First-principles data

Calculations on hexagonal GaBr₂I (space group P6₃/mmc) (under biaxial strain of -1.5% in the (112̄0) plane, other dimensions fixed) with PBEsol (remark: without LO-TO splitting) yield a highest zone-center phonon frequency of 208 cm-1.

With r²SCAN, we obtain for tetragonal ZnMgSi₂As₄ (space group I4̄) a formation energy of -0.34 eV/atom.